ZrGe2S5Te [Cm]
functional: r2SCAN+SOC
remark: doubtful: it includes the strain energy of another functional's geometry
energy of mixing from Ge3S5Te and Zr3S5Te in the P31m structure: 45.46 meV/atom

Zr2GeS5Te [Cm]
functional: HSE06 hybrid DFT
remark: doubtful: it includes the strain energy of another functional's geometry
energy of mixing from Ge3S5Te and Zr3S5Te in the P31m structure: 32.91 meV/atom